DFT results

Within B2GP-PLYP-D3(BJ)//ωB97X-D3(BJ), dissociative electron attachment to gas-phase RuF2(NH2) yielding F⁻ and RuF(NH2) (remark: not checked against measurements; a ground state's spin is unsure) is found to have a thermodynamic threshold energy at 0 K of 0.57 eV. Within r²SCAN+rVV10, Pca2₁ Hf0.5Zr0.5O2 with La on 12.5% and W on 6.25% of the cation sites (stress-free, one quasi-random Hf13Zr13La4W2O64 cell) is found to have a ⟨Z*⟩ of La of 4.35 e, a ⟨Z*⟩ of Hf of 5.29 e, a ⟨Z*⟩ of Zr of 5.34 e, a ⟨Z*⟩ of W of 6.47 e and a ⟨Z*⟩ of O of -2.63 e. The reaction Si-CH3 + HF → Si-F + CH4 of one molecule with one Si-CH3 bond in organosilicate glass (SiCOH) with one methyl group to three Si (modelled as Si30C10O55H30) (at one 1.83 Å bond picked as typical, with the attacked Si bonded to 3 O and 1 C, and the leaving C to 3 H and 1 Si at angles of 110°, 110° and 112° to the bond) was studied in transition-state theory on r²SCAN+rVV10 (remark: not checked against measurements; the glass is a bond-switching model; no tunnelling or back reaction), where its log10 of the pre-exponential factor in s⁻¹ at 25 °C, including the zero-point contribution equals 13.5, its log10 rate coefficient (s⁻¹, molecule already at the bond, 400 °C) equals -1.1, its log10 of the reaction rate per bond in s⁻¹ at 400 °C, in equilibrium with the gas at 1 bar equals -4.7, its log10 of the pre-exponential factor in s⁻¹ at 400 °C, including the zero-point contribution equals 12.6, its log10 rate coefficient (s⁻¹, molecule already at the bond, 900 °C) equals 4.4 and its log10 of the reaction rate per bond in s⁻¹ at 900 °C, in equilibrium with the gas at 1 bar equals -0.3. the Ia-3 phase of In2O3 with gallium incorporated at 3.12% of its indium sites (9.5×10²⁰ dopants per cm³) (periodic array of neutral dopants, site beside 6 O, at the undoped r2SCAN lattice, site symmetry -3) was studied in r2SCAN meta-GGA (remark: not checked against measurements; another form is close in energy, and other methods may prefer it), where its average distance from Ga to its nearest neighbors equals 2.049 Å, its displacement of the Ga atom from its ideal lattice site equals 0.00 Å, its mean undoped-host bond length at the substitution site equals 2.183 Å, its mean lattice strain Δa/a on cell relaxation equals -0.268 %, its doping-induced linear strain coefficient β (ε = βN) equals -2.81 Å³ and its calculated strain-induced band-gap shift (dopant lattice strain only) equals 0.046 eV. An O atom (bonded to 2 In and 1 Ga at 1.86 to 2.13 Å) in amorphous indium gallium zinc oxide with an atomic ratio of In:Ga:Zn = 2:2:1 (defect-free, quenched sample 5) was studied in HSE06 on r²SCAN geometries (remark: such values missed their lab check; a learned potential made the glass), where its ¹⁷O NMR quadrupolar coupling parameter C_Q equals 4.31 MHz. Within PBEsol on r²SCAN geometries, the recoil ejection of GeCl from the surface of Cl:Si0.5Ge0.5(100)-2×1 with one terminal Cl on each of the two atoms of every dimer (kick along the outward normal to the group GeCl as a whole, which has 2 Ge-Ge and 1 Ge-Si bonds to the surface and whose Ge lies 2.05 Å below the highest atom, 1.22 nm² cell at 0 K) (remark: not checked against measurements) is found to have an unrelaxed binding energy of GeCl (cost of removal as a neutral unit, all atoms fixed) of 5.00 eV. Nb on the Zr sublattice at the 180° domain boundary on (010) in polar orthorhombic ZrO2 (Pca2_1, No. 29) (with the tetragonal pattern reversed and the polar layers in register, which is locally Pbca, charge +1, defect at (0, 0, 0) of the non-polar parent's cell, one defect per 54 Å² of wall, wall moving with oxygen crossing the cation plane) was studied in LDA on r²SCAN+rVV10 geometries (remark: not checked against measurements), where its domain-wall motion barrier without the defect, for the same wall area equals 0.690 eV. Within HSE06 on r²SCAN geometries, a Ga atom (bonded to 4 O; 3.70 Å from the defect) at an O vacancy holding one H (charge +1; as H on metal; the missing O was bonded to 2 In and 1 Ga; nearest metals Ga at 1.8 Å, In at 2.2 Å, In at 3.0 Å, Ga at 3.7 Å and Ga at 3.7 Å) in InGaZnO4 (amorphous) (remark: such values missed their lab check; a learned potential made the glass) is found to have a ⁷¹Ga C_Q of -15.2 MHz. Within r2SCAN meta-GGA, an O atom (bonded to 2 W at 2.07 to 2.54 Å and 2 Zr at 2.09 to 2.18 Å; 1.7 Å into the orthorhombic Hf0.5Zr0.5O2 from the electrode's outer plane that the polarization points towards) in a stack of slab of orthorhombic Hf0.5Zr0.5O2 between the (001) faces of two tungsten electrodes, with a further 6.0 O atoms per square nanometre (remark: one small model of the interface; the stack has a lower, rebuilt form) is found to have a ground-state net Bader charge on the oxygen atom of -1.30 e and a screening charge (electrons gained) on the core-hole atom in bands within roughly 1 eV of EF of -0.01. Within ωB97M-V//r²SCAN+rVV10, octafluorocyclobutane adsorbed on 4H-SiC(0001), with one H on each top Si atom (coverage 1.02 per nm², intact) (remark: not checked against measurements) is found to have an electronic adsorption energy ΔE_ads, exothermic negative of -0.30 eV. Within r²SCAN+rVV10//rev-vdW-DF2, scission of surface-bound Ti(NH2)F3 into surface-bound TiF3 and NH2 on the N/Ti termination of TiN(100) (remark: the same calculation in rev-vdW-DF2 missed its lab check) is found to have a forward barrier Ea,fwd, referenced to the adsorbed reactant of 2.06 eV. Within TASK, threefold-coordinated Si with back bonds to one Ge, one O and one Si near the interface of HfO2/SiO2 on Si-strained Si0.75Ge0.25(001) (0.6 Å into the Si0.75Ge0.25 from interface 1, the upper (001) face of Si0.75Ge0.25 against SiO2) (remark: one site in one model; the same calculation in HSE06 failed its lab check on Si and SiC) is found to have a disproportionation energy U_eff for 2 D^q → D^(q+1) + D^(q−1), q = 0 of 1.04 eV. the gas-phase dissociation SiMeI → SiI + CH3 was studied in PBE0-D3(BJ)//ωB97X-D3(BJ) (remark: not checked against measurements), where its bond strength (BDE, 0 K) equals 2.94 eV. Within r²SCAN-D4//ωB97X-D3(BJ), electron-impact ion-pair formation from gas-phase FeH(CO) giving Fe(CO)⁺ and H⁻ (remark: not checked against measurements) is found to have a thermodynamic threshold energy at 0 K of 9.49 eV. The 1/2⟨111⟩ screw dislocation in Ta (Im-3m) (Burgers vector 1/2⟨111⟩, line along ⟨111⟩, dipole array with cores 25 Å apart) was studied in DFT (PBEsol) (remark: not checked against measurements), where its minimum relative change in atomic Voronoi volume at the dislocation core, relative to bulk equals -0.3 % and its max. ΔV/V_bulk of the atomic Voronoi cells at the core equals 2.4 %. the reaction Ni(EtCp)* → Ni* + (EtCp)* on Ni/Si-terminated NiSi(111) was studied in harmonic transition-state theory on r²SCAN+rVV10//rev-vdW-DF2 (remark: the same calculation in rev-vdW-DF2 missed its lab check on barriers; the saddle has no imaginary mode on a rigid slab; DFT didn't follow the whole path), where its decadic logarithm of the forward rate coefficient in s⁻¹ at 200 °C equals 2.5, its decadic logarithm of the forward rate coefficient in s⁻¹ at 300 °C equals 4.3, its decadic logarithm of the forward rate coefficient in s⁻¹ at 400 °C equals 5.5 and its log10 of the reverse rate constant in s⁻¹ at 300 °C, per site at unit coverages equals 2.0. Within r²SCAN+rVV10 on rescaled rev-vdW-DF2 geometries, inward diffusion of O at the Cu(111) surface (2.0 O atoms/nm², from its most stable site on the surface to that up to 2.15 Å deep) is found to have an overall barrier height excluding zero-point energy of 1.64 eV. A freestanding 1.7 nm thick membrane with (001) surface orientation, made of TiSi2 (Fddd) (with a the shortest axis and c the longest, 8 atomic layers) was studied in r2SCAN meta-GGA, where its electronic density of states at the Fermi energy, N(EF) equals 0.435 states/(eV atom). Within B2GP-PLYP-D3(BJ)//ωB97X-D3(BJ), Cl atom loss from gaseous Si(SiH3)Cl to form Si(SiH3) (remark: not checked against measurements) is found to have a bond strength (BDE, 0 K) of 4.26 eV. Within r²SCAN + Boltzmann transport with a constant mean free path, ScRhSi2 (Pnma) (r2SCAN structure, axes b < a < c) (remark: not checked against measurements) is found to have a three-axis average of the transverse orbital MR at a field-mean free path product of 100 T nm of 3.1 %, a three-axis average of the transverse orbital MR at a field-mean free path product of 1000 T nm of 73 %, a relative resistivity change from orbital motion in a longitudinal magnetic field, averaged over three axes at Bℓ = 100 T nm of 1.3 % and a relative resistivity change from orbital motion in a longitudinal magnetic field, averaged over three axes at Bℓ = 1000 T nm of 22 %. Within r²SCAN on r²SCAN+rVV10 geometries, a vacuum-separated HfO2 (011) slab containing 8 cation planes and constructed from the non-centrosymmetric orthorhombic structure (space group Pca2_1) (polar axis c, with 1 × (OH⁻ added on the positive face and H⁺ added on the negative face) per 37 Å² cell) (remark: not checked against measurements; rough, as the bare film leaves this phase) is found to have a H2O adsorption energy per pair of charges placed on the faces, relative to the clean slab (negative if exothermic) of -1.200 eV. Within ωB97X-D3(BJ), gaseous IF2⁺ (singlet, cation of: iodine difluoride) is found to have a zero-point energy of 0.107 eV. O-vacancy defect in a-In-Ga-Zn-O of metal composition In:Ga:Zn = 4:2:3 (atomic) (168-atom sample no. 1) was studied in r²SCAN + transition-state theory (remark: a learned potential made the glass; not checked against measurements), where its Ea(D) of the defect (q = +2, 100–400 °C) equals 1.31 eV and its common logarithm of the pre-exponential diffusion constant D₀ in cm² s⁻¹, charge state +2, 100 to 400 °C equals -1.9. Within harmonic transition-state theory on RPBE//rev-vdW-DF2, the reaction RuCl2(CO)3* + Al* → RuCl(CO)3* + AlCl* on Ru(0001) is found to have a log10 of the forward rate constant in s⁻¹ at 200 °C, per site at unit coverages of 10.2, a log10 of the forward rate constant in s⁻¹ at 300 °C, per site at unit coverages of 10.7, a log10 of the forward rate constant in s⁻¹ at 400 °C, per site at unit coverages of 11.0 and a log10 of the reverse rate constant in s⁻¹ at 300 °C, per site at unit coverages of 0.4.